Simulation summary

compound	space group	case	functional	remark	result
two-atom system of uncharged O and Zn in free space	-	lowest electronic state found, relative to the separate atoms	scalar-relativistic LDA	not checked against measurements	interaction energy (0.4 Å apart) 921.8 eV; interaction energy (0.45 Å apart) 642.0 eV; interaction energy (0.5 Å apart) 456.7 eV; interaction energy (0.6 Å apart) 245.3 eV; interaction energy (0.7 Å apart) 140.1 eV; interaction energy (0.8 Å apart) 82.47 eV
HfO2(001) (monoclinic, clean surface)	-	surface O atom (bonded to Hf, and to O of the adsorbate; 0.7 Å above the adsorbate-free surface's top heavy atom) beside reacted O3 (split into O2 (on Hf) and O (on Hf and O)), coverage 0.95 per nm²	r2SCAN on r2SCAN+rVV10 geometries	the surface is metastable, as it has a lower form; other products may be lower	Bader charge of O (ground state) -0.35 e
the reaction Mo(NH3)(PF3)* → Mo(PF3)* + NH3* on Mo/N-terminated β-Mo2N(001)	-	-	rev-vdW-DF2	this method puts whole depositions too far uphill; the program warned about an electronic state	reaction energy (each species adsorbed separately) -0.01 eV
Ga2O3 with an amorphous structure	-	O atom (bonded to 4 Ga at 1.87 to 2.24 Å), defect-free, quenched sample 2	DFT (r2SCAN)	such values missed their lab check; a learned potential made the glass	quadrupole coupling C_Q of ¹⁷O 2.88 MHz; field-gradient asymmetry η 0.71
4H-SiC	-	complex formed by As incorporated on the Si sublattice and B incorporated on the C sublattice (As_{Si}–B_{C}), 4H polytype, charge 0, on the C site with 4 Si at 1.89 Å and the Si site with 4 C at 1.89 to 1.90 Å, atom: As with 1 B at 1.93 Å and 3 C at 1.94 to 1.95 Å, part of the defect	DFT (r2SCAN)	-	Bader charge of As (ground state) 0.75 e
gaseous CrOF2	-	name: difluorooxochromium	r2SCAN-D4//ωB97X-D3(BJ)	not checked against measurements	vertical ionization energy 11.20 eV; adiabatic ionization energy 10.74 eV; vertical electron affinity 1.54 eV; adiabatic electron affinity 2.03 eV
Al	Fm-3m	random distribution of interstitial hydrogen, 5.8 per 100 lattice sites	LDA on PBEsol geometries	-	density of states at the Fermi level 0.39 states/(eV atom)
Ti(CH3CH(CH2)CH3)(CH3)Cl2(ad) → Ti(CH3)Cl2(ad) + CH3CH(CH2)CH3(ad) on Al3Ti(110) (Al-terminated)	-	-	harmonic transition-state theory on RPBE//rev-vdW-DF2	-	log10 of the forward rate constant in s⁻¹ (200 °C) 9.7; log10 of the forward rate constant in s⁻¹ (300 °C) 10.4; log10 of the forward rate constant in s⁻¹ (400 °C) 10.9; log10 of the backward rate constant in s⁻¹ (300 °C, per site at unit coverages) 8.2
alpha-quartz SiO2	-	complex formed by As incorporated on the Si sublattice and B incorporated on the Si sublattice (As_{Si}–B_{Si}), charge 0	DFT (r2SCAN)	such values missed their lab check	initial-state O 1s binding-energy shift from the perfect crystal (one atom 2.9 Å from the defect's centre) 1.29 eV; initial-state Si 2p binding-energy shift from the perfect crystal (one atom 3.2 Å from the defect's centre) -0.28 eV; initial-state Si 2p binding-energy shift from the perfect crystal (one atom 3.6 Å from the defect's centre, the lower in value of 2 sorts there) -0.30 eV; initial-state Si 2p binding-energy shift from the perfect crystal (one atom 3.6 Å from the defect's centre, the higher in value of 2 sorts there) 0.41 eV; initial-state Si 2p binding-energy shift from the perfect crystal (one atom 3.9 Å from the defect's centre, the lower in value of 2 sorts there) -0.30 eV; initial-state Si 2p binding-energy shift from the perfect crystal (one atom 3.9 Å from the defect's centre, the higher in value of 2 sorts there) 0.49 eV
amorphous In-Zn oxide (In:Zn = 1:5)	-	O atom (bonded to 4 Zn at 1.94 to 2.14 Å), defect-free, quenched sample 1	HSE06 on r2SCAN geometries	such values missed their lab check; a learned potential made the glass	quadrupole coupling C_Q of ¹⁷O -2.18 MHz
two-atom system of uncharged Al and Se in free space	-	lowest electronic state found, the interaction energy over the bare nuclei's repulsion	scalar-relativistic r2SCAN	not checked against measurements	screening function (1.2 Å apart) 0.00624; screening function (1.3 Å apart) 0.00433; screening function (1.4 Å apart) 0.00279; screening function (1.5 Å apart) 0.00156; screening function (1.6 Å apart) 0.000620; screening function (1.8 Å apart) -0.000592
gas-phase reaction CoBr → Co + Br	-	-	a collision-limit estimate on CCSD(T)//PBE0-D3(BJ)	not checked against measurements; a large T1 diagnostic	log10 of an upper bound on the high-pressure rate constant in s⁻¹ (200 °C) -14.7; log10 of an upper bound on the high-pressure rate constant in s⁻¹ (300 °C) -9.6; log10 of an upper bound on the high-pressure rate constant in s⁻¹ (400 °C) -5.9
bare α-Al2O3 (0001) substrate	-	C atom (in CH3; bonded to 3 H, and to Al of the surface) of reacted SiMe3F (split into C2H6FSi (on Al and O) and CH3 (on Al)), coverage 0.73 per nm²	r2SCAN ΔSCF on r2SCAN+rVV10 geometries	its lab check passed, but had no case like this; other products may be lower	core-level C 1s binding energy (from the vacuum level of the adsorbate-free surface, calibrated to one measured line) 288.21 eV
a-InGaZnO (In:Ga:Zn = 1:3:6)	-	Ga atom (bonded to 4 O; 2.80 Å from the defect) at interstitial H (charge -1; as a hydroxyl; nearest metals Zn at 2.4 Å, Zn at 2.4 Å, Zn at 2.6 Å, Ga at 2.7 Å and Ga at 2.8 Å)	LAK on r2SCAN geometries	such values missed their lab check; a learned potential made the glass; metals trap two of the electrons, and in HSE06 such forms are almost never as stable as charge +1; includes a lasting rearrangement of the glass	quadrupole coupling C_Q of ⁷¹Ga 16.9 MHz
a-InGaZnO (In:Ga:Zn = 1:4:1)	-	O vacancy (charge +1; the missing O was bonded to 1 In and 3 Ga; nearest metals Ga at 1.8 Å, Ga at 2.1 Å, Ga at 2.5 Å, In at 2.5 Å and Ga at 3.2 Å)	hybrid DFT (HSE06)	not checked against measurements; a learned potential made the glass	energy relative to the mean of the two neighbouring charge states (positive if this form is never stable) 0.48 eV
thermal ALD of MoSi2 on Si-terminated tetragonal MoSi2(112) from Mo(C6H6)2, then Si3H8	-	doses: 10 Pa for 2 s then 100 Pa for 10 s, with 5 s purges	a mean-field microkinetic model on r2SCAN+rVV10//rev-vdW-DF2 (worse than guessing on published processes)	this model missed its lab check; the model has no sink for the precursor's carbon, so any that stays limits growth; saturation is unsure, as dense layers rebuild the surface; self-limited growth, with solid SiC favoured	net Mo growth per cycle (400 °C) 1.5 atoms/nm²; net Si growth per cycle (400 °C) 3.1 atoms/nm²
amorphous InGaZnO4	-	Zn atom (neighbours O at 1.91, 1.97, 2.02 and 2.15 Å; nearest metal Ga at 2.80 Å; 4.22 Å from the defect) at an O vacancy holding one H (charge 0; as H on metal; the missing O was bonded to 2 Ga and 1 Zn; nearest metals Ga at 1.9 Å, Zn at 2.5 Å, Ga at 2.9 Å, Ga at 3.0 Å and In at 3.6 Å)	HSE06 on r2SCAN geometries	not checked against measurements; a learned potential made the glass; the isotropic part lacks core polarization; this form is never the stable one in HSE06	isotropic ⁶⁷Zn hyperfine coupling 24.2 MHz; principal ⁶⁷Zn hyperfine value (smallest in size) 16.8 MHz; principal ⁶⁷Zn hyperfine value (middle in size) 22.8 MHz; principal ⁶⁷Zn hyperfine value (largest in size) 32.8 MHz
gas-phase reaction Ti(C5Me5)(OH)3 → Ti(C5Me5)(OH)2 + OH	-	-	ωB97M(2)//PBE0-D3(BJ)	not checked against measurements	bond dissociation enthalpy at 298 K 418.2 kJ/mol
surface reaction CHCHCHCHC(C)O_ads → CCHCHCHC(C)O_ads + H_ads on single-crystal Ir(211)	-	-	harmonic transition-state theory on RPBE//rev-vdW-DF2	-	log10 of the forward rate constant in s⁻¹ (200 °C) 3.7; log10 of the forward rate constant in s⁻¹ (300 °C) 5.3; log10 of the forward rate constant in s⁻¹ (400 °C) 6.4; log10 of the backward rate constant in s⁻¹ (300 °C, per site at unit coverages) 4.4
the aqueous cleavage of the Ta-O bond of TaO(OH)2-OTaO(OH)2 (a cluster model of Ta2O5) by HF2⁻ with NH4⁺	-	3 further explicit waters, etchant at 1 mol/L, its parts already together, a path on which the metal first binds the new group	r2SCAN-D4/SMD//B3LYP-D4	this method missed its lab check; the change with temperature is unreliable; rough, as its top isn't a saddle; the metal has fewer neighbors than in many solids, so may react far more easily than its film; the metal may hold too few waters; ωB97M-V's barriers on metals are below measured ones; forms with a further bridge, which can be much lower, were left out	log10 of the Eyring rate per bond in s⁻¹ (80 °C, 1 mol/L of preassociated etchant) 2.9
gaseous FeCpH(CO)⁻	-	doublet, anion of: carbonyl(cyclopentadienyl)hydridoiron	ωB97X-D3(BJ)	-	shortest Fe-C distance (center to ligand) 1.709 Å; longest Fe-C distance (center to ligand) 2.216 Å; Fe-H distance (center to ligand) 1.569 Å; C-Fe-Cp angle 138 degrees; C-Fe-H angle 88 degrees; Cp-Fe-H angle 132 degrees
wurtzite GaN co-doped with Mg (8.33% of cation sites) and Ta (4.17% of cation sites)	-	stress-free, one quasi-random Ga42Mg4Ta2N48 cell	r2SCAN+rVV10	not checked against measurements	electromechanical coupling kt² 2.5 %
ZnO	-	V_O, neutral, 1e20 defects/cm³	HSE06 (partly with r2SCAN force constants) + T-matrix and Boltzmann transport	the same calculation in r2SCAN missed its lab check; a lower structure may have been missed; this charge state may not be the stable one	mean phonon-defect scattering rate (1.5 THz) 1.6 ns⁻¹; mean phonon-defect scattering rate (2 THz) 9.7 ns⁻¹; mean phonon-defect scattering rate (3 THz) 48 ns⁻¹; mean phonon-defect scattering rate (4 THz) 53 ns⁻¹
gas-phase reaction Ir(thd)(CO)2 → Ir(CO)2 + thd	-	thd: 2,2,6,6-tetramethyl-3,5-heptanedionato	a collision-limit estimate on PBE0-D3(BJ)	not checked against measurements; spin-orbit coupling is treated only roughly	log10 of an upper bound on the high-pressure rate constant in s⁻¹ (200 °C) -27.6; log10 of an upper bound on the high-pressure rate constant in s⁻¹ (300 °C) -19.1; log10 of an upper bound on the high-pressure rate constant in s⁻¹ (400 °C) -13.1